DFT results

| Compound | Symmetry | System | Theory | Remark | Result |
|---|---|---|---|---|---|
| amorphous In-Zn oxide (In:Zn = 5:1) | - | O atom (bonded to 4 In; 2.92 Å from the defect) at interstitial H (charge -1; as H on metal; nearest metals In at 2.0 Å, In at 2.0 Å, In at 2.7 Å, In at 3.1 Å and In at 3.2 Å) | HSE06 on r2SCAN geometries | such values missed their lab check; a learned potential made the glass; usually not the lowest form at this charge; includes a lasting rearrangement of the glass | ¹⁷O quadrupole coupling constant (C_Q) 3.00 MHz |
| gas-phase reaction Hf(N(CH3)2)3Cp → HfH(N(CH3)2)2Cp + CH3NCH2 | - | - | r2SCAN-D4//PBE0-D3(BJ) | not checked against measurements | 298 K enthalpy of reaction 184.4 kJ/mol |
| isolated neutral H–C atom pair | - | unrestricted formalism, lowest electronic state obtained | scalar-relativistic ωB97M-V | unlike r2SCAN's | number of excess majority-spin electrons at a distance of 0.5 Å 1; number of excess majority-spin electrons at a distance of 0.6 Å 1; number of excess majority-spin electrons at a distance of 0.7 Å 1; number of excess majority-spin electrons at a distance of 0.8 Å 1 |
| gas-phase bond fission of PI3 yielding PI2 + I | - | - | PBE0-D3(BJ)//ωB97X-D3(BJ) | not checked against measurements | bond cleavage energy at 0 K 1.89 eV |
| SrTiO3 (perovskite, 8 f.u. cell, 1 Ba in place of Sr) | - | SG R3m, σij = 0, pseudocubic a ≤ b ≤ c | PBEsol on r2SCAN+rVV10 geometries | not checked against measurements | average a-axis dynamical effective charge of strontium 2.56 e; ⟨Z*bb⟩ of Sr 2.56 e; average Born effective charge of Sr along the c axis 2.56 e; average a-axis dynamical effective charge of barium 2.75 e; ⟨Z*bb⟩ of Ba 2.75 e; average Born effective charge of Ba along the c axis 2.75 e |
| gas-phase dissociative ionization e⁻ + SnCl4(thf) → SnCl3(thf)⁺ + Cl + 2 e⁻ | - | thf: tetrahydrofuran | PBE0-D3(BJ)//ωB97X-D3(BJ) | not checked against measurements | thermochemical reaction threshold ΔE(0 K) 10.14 eV |
| wurtzite AlN with Si on 18.8% of the cation sites and compensating vacancies on 6.25% of the cation sites | - | stress-free, one quasi-random Al36Si9N48 cell, lowest unconstrained path found for polarization reversal in 48 formula units | r2SCAN meta-GGA | not checked against measurements | ferroelectric switching energy barrier 74.9 meV per formula unit |
| fcc Cu | - | Ti_Cu | DFT (PBEsol) | this method missed its lab check | ΔEf at a hydrostatic volume change ΔV/V0 = -1.5% 78 meV; ΔEf at a hydrostatic volume change ΔV/V0 = +1.5% -74 meV; strain-induced change in formation energy, (111) biaxial strain of -2% 121 meV; strain-induced change in formation energy, (111) biaxial strain of +2% -134 meV; ΔE^f (σ ∥ [100], ε = -1%) 6 meV; ΔE^f (σ ∥ [100], ε = +1%) -12 meV |
| gaseous Ir(SiH3) | - | name: (silyl)iridium | ωB97X-D3(BJ) | - | zero-point energy 0.667 eV; lowest normal-mode frequency (harmonic) 374 cm⁻¹; harmonic wavenumber of the highest-frequency mode 2194 cm⁻¹ |
| amorphous SiO2 with 4.1 OH groups/nm² | - | C atom (in C6H16NSi; bonded to 3 H and C; one of 4 alike) of reacted SiH3(NiPr2) (split into C6H16NSi (on O) and H (on Si)), adsorbate coverage of 0.69 per nm² | HSE06 ΔSCF on r2SCAN+rVV10 geometries | not checked against measurements; one small patch, and a learned potential made the glass; the surface is metastable, as it has a lower form; other products may be lower | C 1s core-electron binding energy shift (ΔCEBE) relative to C bound to 3 H and C in an isolated SiH3(NiPr2) molecule -0.19 eV |
| hexagonal TaN | P-6m2 | WC-type crystal, [10-10] tensile test, cell otherwise free to relax | DFT (PBEsol) | the same calculation in r2SCAN missed its lab check | ideal tensile strength σ_ideal at the first Cauchy stress maximum 67.1 GPa |
| gas-phase reaction GeCl2(PMe3) → GeCl2 + PMe3 | - | - | a collision-limit estimate on ωB97M-V//PBE0-D3(BJ) | not checked against measurements | maximum possible log10 k∞ at 200 °C, k∞ in s⁻¹ 6.7; maximum possible log10 k∞ at 300 °C, k∞ in s⁻¹ 8.7; maximum possible log10 k∞ at 400 °C, k∞ in s⁻¹ 10.1 |
| oxygen vacancy point defect in non-crystalline InGaZnO4 | - | averaged over 3 sites with 1 Ga and 2 Zn around the O site | HSE06 hybrid DFT | a learned potential made the glass; not checked against measurements; the RPA puts such levels lower in energy; some of its traps are shallow in r2SCAN, and may ionise in a larger cell | (2+/0) defect level below the bottom of the conduction band -0.23 eV; E_CBM − ε(+2/0), with any energy-lowering hop made in each charge state -0.28 eV; thermodynamic +2/0 transition level measured down from the CBM, both charges on a single site -0.23 eV |
| GeO2-covered Ge(001) (model #2) | - | Ge atom (bonded to 2 O at 1.83 to 1.85 Å and 1 Ge at 2.64 Å; 0.0 Å from the defect's centre; 1.5 Å into the amorphous GeO2 from the interface) at a Ge dangling bond (backed by two O and one Ge) (charge -1; 1.5 Å into the amorphous GeO2 from the interface) in a stack | PBEsol ΔSCF on HSE06 geometries | atoms' shifts narrowly missed their lab check; one small model of the interface; includes this model's interface dipole | Ge 2p BE shift (zero at the mean line inside defect-free Ge) -0.49 eV; initial-state part of ΔEB(Ge 2p) w.r.t. the mean EB of interior sites in the Ge with the defect absent -1.33 eV; screening contribution to the Ge 2p binding-energy shift with respect to the average inside the germanium without the defect 0.84 eV |
| random wurtzite Al0.917Sc0.083N alloy | - | - | r2SCAN meta-GGA | - | mean Bader charge of Al 2.50 e; mean Bader charge of Sc 1.89 e; mean Bader charge of N -2.45 e |
| an O vacancy in amorphous In-Ga-Zn oxide (In:Ga:Zn = 2:1:3) | - | 162-atom sample no. 4 | r2SCAN + transition-state theory | a learned potential made the glass; not checked against measurements; corrected for the glass's own relaxation | log10 diffusion coefficient (cm²/s) of the defect with charge +2 at T = 100 °C -20.3; log10 diffusion coefficient (cm²/s) of the defect with charge +2 at T = 200 °C -16.1; log10 diffusion coefficient (cm²/s) of the defect with charge +2 at T = 300 °C -13.4; log10 diffusion coefficient (cm²/s) of the defect with charge +2 at T = 400 °C -11.6 |